First-principles data

Calculations on trigonal ScCu2GaO4 (P-3m1) with WC (remark: doubtful) yield a harmonic average of the effective mass of holes over crystal directions of 1.467 mₑ.
With DFT-PBE, we obtain for Sn3GeO8 (C2/m) a harmonic average of the effective mass of holes over crystal directions of 1.502 mₑ.
With DFT (LDA), we obtain for cubic barium fluorohydride (BaHF) (F-43m) a harmonic average of the effective mass of holes over crystal directions of 5.595 mₑ, a GH of 24.78 GPa, a VRH Young's modulus of 64.06 GPa, an elastic modulus C11 of 79.41 GPa and an elastic modulus C12 of 37.49 GPa.
With DFT-PBEsol, we obtain for rhombohedral GeSb2Se4 (R3m) (remark: doubtful: the gap is so narrow that the bands may be inverted) a harmonic average of the effective mass of holes over crystal directions of 0.172 mₑ.